- isolated Na adatom on the bare GaN(101̄0) surface: transition-state theory on rev-vdW-DF2 (remark: the same calculation in r2SCAN+rVV10 missed its lab check on barriers; the prefactor is assumed, and may be tenfold off) rate constant k_hop(25 °C) per path, easiest direction 7.3e+10 s⁻¹, rate constant k_hop(100 °C) per path, easiest direction 2.2e+11 s⁻¹
- isolated Mo adatom on one Ru layer pseudomorphic with Pt(111): transition-state theory on PBEsol (remark: not checked against measurements; the added element's arrangement is assumed) rate constant k_hop(25 °C) per path, easiest direction 400000 s⁻¹, rate constant k_hop(100 °C) per path, easiest direction 9.2e+06 s⁻¹, rate constant k_hop(250 °C) per path, easiest direction 3.3e+08 s⁻¹, rate constant k_hop(400 °C) per path, easiest direction 2.4e+09 s⁻¹
- single tungsten adatom on Cu(111) whose surface layer is a quarter Pd: transition-state theory on PBEsol with r2SCAN+rVV10's prefactor (remark: not checked against measurements; the added element's arrangement is assumed) rate constant k_hop(25 °C) per path, easiest direction 1.3e+09 s⁻¹, rate constant k_hop(100 °C) per path, easiest direction 5.1e+09 s⁻¹, rate constant k_hop(250 °C) per path, easiest direction 2.5e+10 s⁻¹, rate constant k_hop(400 °C) per path, easiest direction 5.9e+10 s⁻¹
- Rh adatom on Pd(100): transition-state theory on RPBE with PBEsol's prefactor (remark: the same calculation in r2SCAN+rVV10 missed its lab check on barriers; the slab's magnetism may be an artefact) rate constant k_hop(25 °C) per path, easiest direction 0.00072 s⁻¹, rate constant k_hop(100 °C) per path, easiest direction 1.0 s⁻¹, rate constant k_hop(250 °C) per path, easiest direction 3900 s⁻¹, rate constant k_hop(400 °C) per path, easiest direction 380000 s⁻¹
- Co adatom on Mo(211): transition-state theory on RPBE with r2SCAN+rVV10's prefactor (remark: the same calculation in r2SCAN+rVV10 missed its lab check on barriers; functionals disagree on its spin) rate constant k_hop(25 °C) per path, easiest direction 33000 s⁻¹, rate constant k_hop(100 °C) per path, easiest direction 1.3e+06 s⁻¹, rate constant k_hop(250 °C) per path, easiest direction 7.8e+07 s⁻¹, rate constant k_hop(400 °C) per path, easiest direction 7.7e+08 s⁻¹
- a single Ni adatom on Ti(0001) under 3% of biaxial tension: transition-state theory on RPBE with PBEsol's prefactor (remark: not checked against measurements; the adatom is metastable, as it's lower once it enters or rearranges the surface) rate constant k_hop(25 °C) per path, easiest direction 1.4e+10 s⁻¹, rate constant k_hop(100 °C) per path, easiest direction 4.2e+10 s⁻¹, rate constant k_hop(250 °C) per path, easiest direction 1.5e+11 s⁻¹
- H adatom on Au(100): transition-state theory on RPBE with r2SCAN+rVV10's prefactor (remark: the same calculation in r2SCAN+rVV10 missed its lab check on barriers) rate constant k_hop(25 °C) per path, easiest direction 3.5e+09 s⁻¹, rate constant k_hop(100 °C) per path, easiest direction 1.9e+10 s⁻¹, rate constant k_hop(250 °C) per path, easiest direction 1.4e+11 s⁻¹, rate constant k_hop(400 °C) per path, easiest direction 4.5e+11 s⁻¹
- P adatom on Al(110): transition-state theory on PBEsol with r2SCAN+rVV10's prefactor (remark: the same calculation in r2SCAN+rVV10 missed its lab check on barriers) rate constant k_hop(25 °C) per path, easiest direction 0.39 s⁻¹, rate constant k_hop(100 °C) per path, easiest direction 140 s⁻¹, rate constant k_hop(250 °C) per path, easiest direction 110000 s⁻¹, rate constant k_hop(400 °C) per path, easiest direction 4.2e+06 s⁻¹